Calculations on the reaction Ru(C5H5)* + H2 → RuH(C5H5)* + H* (with that H on an atom that held the fragment) on hydroxylated monoclinic ZrO2(-111), with 4.5 bridging OH per nm², carrying the product of O-H* + RuCp2 → O-Ru(C5H5)* + CpH (10 Pa gas pressure, 1.33 nm² cell) with transition-state theory on r²SCAN+rVV10 (remark: not checked against measurements; a lower path may exist; the precursor's own reaction is doubtful; the product can fall back, so it assumes a further step that takes 1 s) yield a log10 of the site-normalized net reaction rate in s⁻¹ at 150 °C, with competing channels neglected of -7.4, a log10 of the site-normalized net reaction rate in s⁻¹ at 250 °C, with competing channels neglected of -6.6, a log10 of the site-normalized net reaction rate in s⁻¹ at 350 °C, with competing channels neglected of -7.2 and a log10 of the site-normalized net reaction rate in s⁻¹ at 450 °C, with competing channels neglected of -7.6.
Calculations on an unsupported orthorhombic GeO$_{2}$(100) film (α-PbO$_{2}$ type, Pbcn, 6 cation layers) (indices in the a, b, c = 4.3, 5.3, 4.8 Å setting, adsorbate-free) with r²SCAN+rVV10 (remark: not checked against measurements; the k-mesh can miss a band edge) yield a mean electron affinity χ of the two faces, referenced to the bulk conduction band minimum of 6.49 eV.
Calculations on the surface reaction NH$_{3}$(ads) + Cl(ads) → NH$_{2}$(ads) + HCl(ads) on Mo(321) with rev-vdW-DF2 (remark: this method missed its lab check; the barrier may be too low, as DFT didn't follow the whole path) yield an activation energy relative to the separately adsorbed reactants of 2.23 eV.
With r²SCAN-D4//ωB97X-D3(BJ), we obtain for the gas-phase DEA channel NiBr(NH$_{2}$) + e⁻ → NiBr⁻ + NH$_{2}$ (remark: not checked against measurements; a ground state's spin is unsure) a thermodynamic energy threshold E$_{thr}$ at 0 K of 1.70 eV.
With RPBE, we obtain for Co impurity in the Σ17 (410)/[001] symmetrical tilt grain boundary of fcc Cu (one solute per 0.79 nm² of boundary area) (remark: only its sign in r2SCAN was checked against measurements) a Rice-Wang change in cleavage work per impurity atom (negative when embrittling), impurity left in place on cleavage of 0.20 eV.
Calculations on Fe$_\text{Cd}$ in hexagonal cadmium selenide with hybrid DFT (HSE06) (remark: spin-orbit coupling matters here, and is left out; less sure for a partly filled d or f shell; this method missed its lab check) yield a (1+/0) charge transition level above the VBM of 0.36 eV and a (1+/0) charge transition level below the CBM of 1.22 eV. Measurements on CdSe (P63mc) find a defect level above the valence band of 0.64 eV (for Fe, donor (0/+), substitutional on cation site) and a defect level above the valence band of 0.64 eV (for Fe, single donor (0/+)).
With RPBE//rev-vdW-DF2, we obtain for the elementary step MoH$_{2}$(ads) + H(ads) → MoH(ads) + H$_{2}$(ads) on the Si-terminated (110) surface of Mo$_{3}$Si (remark: this method puts whole depositions too far uphill) a Δ$_{r}$E for separately adsorbed species of -0.06 eV.
Calculations on the gas-phase dissociation Si(allyl)Cl3 → Si(allyl)Cl2 + Cl with CCSD(T)//ωB97X-D3(BJ) (remark: not checked against measurements) yield a BDE at 0 K of 4.79 eV.
With DFT-PBEsol, we obtain for Mg_3 cluster on 1L-WSe$_{2}$ (unreacted with the surface) (remark: the same calculation in r2SCAN+rVV10 missed its lab check; the program warned about an electronic state; the heaped form may be barely stable, or a saddle) an energy of the heaped or upright form less the flat-lying form of 1.03 eV.
Calculations on C trapped at a vacancy of Ti in TiAl3 (I4/mmm) (C next to 4 Al and 1 Ti) with PBEsol on rescaled r²SCAN geometries (remark: not checked against measurements; a site further from the vacancy may bind it more) yield a ZPE-uncorrected E$_{bind}$(C_i–vacancy) with attraction taken as positive of -0.48 eV and an energy released when the vacancy captures an interstitial C atom (positive if exothermic, with r²SCAN zero-point correction) of -0.47 eV.
With r²SCAN+rVV10 on rev-vdW-DF2 geometries, we obtain for an ordered monolayer of the alcohol C4H10O (R-OH → RO* + ½ H2, R = butyl) on unmodified cobalt (0001) (grafting density 5.44 molecules/nm², 2 per simulation cell) (remark: not checked against measurements) a ΔE$_{rxn}$ per molecule (vs uncoated surface + gas, negative if favourable) of -1.06 eV and a work function of the surface without the monolayer of 5.11 eV.
With r²SCAN+rVV10, we obtain for the reaction Cl* + H* → HCl(g) (recombinative desorption) at the two atoms of one dimer (Ge-Cl and Ge-H) on otherwise H-covered Si(001)-2×1, with its top two layers of Ge (2.36 nm² cell) a zero-point energy difference between transition state and initial state of -0.07 eV and a ZPE correction to the reaction energy, with separated products as the final state of -0.06 eV.
With r²SCAN+rVV10, we obtain for the reaction Ru(tmm)(CO)3 → Ru(tmm)(CO)2* + CO (Ru(tmm)(CO)3 = tricarbonyl(trimethylenemethane)ruthenium) at a full inhibitor layer of butanethiol (bound by BuSH + OH* → C4H9S* + H2O; 3.8 per nm²), less one molecule per cell, on disordered RuO$_{2}$ layer on Ru(0001), with 3.8 OH per nm² (a model of ruthenium's native oxide) (slab cell with a surface area of 1.57 nm²) (remark: a spectator ligand has slipped on or left its metal; an unconfirmed saddle; one patch of a glass that a learned potential made; the reference layer relaxed to a lower form) a reacting Ru···O separation at the transition state of 2.20 Å and a reacting Ru···C separation at the transition state of 2.09 Å.
Calculations on an O atom (bonded to 1 In and 2 Zn; 3.10 Å from the defect) at an O vacancy (charge 0; the missing O was bonded to 2 Ga and 1 Zn; nearest metals Zn at 1.6 Å, Ga at 1.6 Å, Ga at 1.6 Å, Ga at 3.1 Å and Ga at 3.3 Å) in amorphous InGaZnO_x (In/Ga/Zn molar ratio 1/2/1) with DFT (r2SCAN) (remark: not checked against measurements; a learned potential made the glass; with the core hole its sign may differ) yield a ΔE$_{B}$(O 1s, initial state) with respect to the pristine-film O average of -0.22 eV and an O 1s binding energy shift without final-state effects, relative to the same atom in the absence of the defect of 0.00 eV.
Calculations on the gas-phase dissociative electron attachment e⁻ + LaH → La⁻ + H with B2GP-PLYP-D3(BJ)//ωB97X-D3(BJ) (remark: not checked against measurements; an atom's spin-orbit lowering may be too small) yield a thermodynamic energy threshold E$_{thr}$ at 0 K of 2.30 eV.
With ωB97M-V//ωB97X-D3(BJ), we obtain for the removal of one fluorine atom from an isolated MoF$_{3}$ molecule to leave MoF$_{2}$ (remark: not checked against measurements) a BDE at 0 K of 5.45 eV.
Calculations on the gas-phase reaction AlMe2Cl(NHMe2) → AlMe2Cl + HNMe2 with CCSD(T)//PBE0-D3(BJ) yield a bond-breaking enthalpy at 298 K of 137.6 kJ/mol.
With DFT-PBEsol, we obtain for Er-doped zinc-blende GaN (50% of cations replaced) (zero external stress, random alloy modelled by one Ga$_{24}$Er$_{24}$N$_{48}$ SQS) (remark: not checked against measurements) a relative energy (wurtzite phase = 0) of 113.1 meV per formula unit.
Calculations on the gas-phase dissociation CoF(OH)⁻ → CoF⁻ + OH with ωB97M-V//ωB97X-D3(BJ) (remark: not checked against measurements) yield a dissociation energy D_0 of 4.41 eV.
With ωB97X-D3(BJ), we obtain for the gas-phase formation of HfClF$_{3}$ and HF from HfF$_{4}$ and HCl by protonolysis a Hf–F bond distance (reacting bond, first reactant) of 1.90 Å, a Mayer bond order of the reacting Hf-F bond in the first reactant of 0.98, a Hirshfeld partial charge on the Hf atom of the first reactant of 1.07 e, a d(H–Cl) of the reacting bond in the second reactant of 1.28 Å and a H-Cl Mayer BO (reacting bond, reactant 2) of 0.99.
With RPBE//r²SCAN+rVV10, we obtain for the reaction Al* + F* + CF3COOH(g) → Al(CF3COO)* + HF(g) at a top Al atom (originally bonded to 3 O and 3 F) on F-terminated α-Al$_{2}$O$_{3}$(0001) (15.3 F/nm²) (A = 1.37 nm² per surface cell) (remark: not checked against measurements) a ΔE$_{uptake}$ of the ligand of 1.44 eV.
Calculations on the gas-phase dissociative ionization e⁻ + BCl3(py) → BCl3 + pyridine⁺ + 2 e⁻ (py: pyridine) with ωB97M-V//ωB97X-D3(BJ) (remark: not checked against measurements) yield a thermodynamic energy threshold E$_{thr}$ at 0 K of 10.25 eV.
With B3LYP-D4/C-PCM, we obtain for the first transition state in the aqueous cleavage of the Si-H bond of Si(OSiH3)2(SiH3)-H (a cluster model of silicon's native oxide) by HF2⁻ (3 further explicit waters, etchant at 1 mol/L, associative path; at this point: Si-O forms and H transfer) a r(Si–H_leaving) of 1.478 Å, a modulus of the imaginary frequency ω$_{i}$ of 162 1/cm, an interatomic distance r(Si-O) for the developing bond of 2.082 Å and a forming bond–leaving group bond angle of 80 °.
Calculations on an In atom (bonded to 5 O; 3.45 Å from the defect) at an O vacancy (charge +2; the missing O was bonded to 2 In and 1 Ga; nearest metals In at 2.3 Å, In at 2.3 Å, Ga at 2.4 Å, Zn at 2.6 Å and Zn at 3.4 Å) in amorphous InGaZnO_x (In/Ga/Zn molar ratio 4/2/3) with DFT (r2SCAN) (remark: not checked against measurements; a learned potential made the glass; without the cell's charged background, about 0.2 eV higher per unit of positive charge; with the core hole its sign may differ) yield a ΔE$_{B}$(In 1s, initial state) with respect to the pristine-film In average of 0.26 eV and an In 1s binding energy shift without final-state effects, relative to the same atom in the absence of the defect of 0.14 eV.